Relaxed structures from a DFT study of the aqueous oxidation of the Si-Sn bond of SiH2(OH)-SnH3 (a cluster model of SiGeSn) by H2O2; 3 further explicit waters, multistep oxidation

They can include metastable forms and fragments. Learned potentials proposed many of the starting structures.

An intermediate (14 H, 6 O, 1 Si and 1 Sn atoms, singlet), relaxed in B3LYP-D4 in a continuum of water:
22
pbc="F F F"
O -2.057 -1.185 0.291
Si -0.289 -1.41 0.499
Sn -0.05 0.744 2.001
O 2.232 -2.447 -0.001
O 1.571 -1.3 0.643
O 2.073 0.626 -1.179
O 0.019 2.053 -1.457
O -2.201 0.91 -1.327
H -2.565 -1.064 1.109
H -0.345 -2.701 1.241
H -0.162 -1.519 -0.98
H 0.112 0.372 3.687
H 1.271 1.812 1.683
H -1.451 1.763 1.929
H 2.31 -3.076 0.738
H 1.949 -0.087 -0.49
H 0.854 1.421 -1.337
H 2.283 0.16 -2.004
H -0.904 1.529 -1.396
H 0.038 2.702 -0.732
H -2.22 0.109 -0.717
H -2.47 0.586 -2.201

An intermediate (14 H, 6 O, 1 Si and 1 Sn atoms, singlet), relaxed in B3LYP-D4 in a continuum of water:
22
pbc="F F F"
O 0.89 1.044 -2.214
Si 0.502 -0.942 -1.04
Sn 1.923 0.146 0.82
O 0.144 -2.363 -0.073
O -0.746 -3.258 -0.812
O -1.373 -1.251 1.995
O -2.038 1.282 1.082
O -0.714 2.723 -0.849
H 1.803 1.373 -2.235
H -0.862 -0.459 -1.33
H 1.207 -1.518 -2.205
H 3.419 0.686 0.166
H 2.279 -0.95 2.096
H 1.143 1.51 1.508
H -2.976 1.207 0.852
H -0.162 -4.018 -0.986
H -0.842 -1.75 1.334
H -0.792 -1.172 2.767
H -1.156 2.18 -0.149
H -1.776 0.377 1.381
H 0.358 1.742 -1.742
H -0.23 3.409 -0.365
